Ti3Mo3Co7 (space group R3m, No. 160) by DFT-LDA => volume 12 Å^3/atom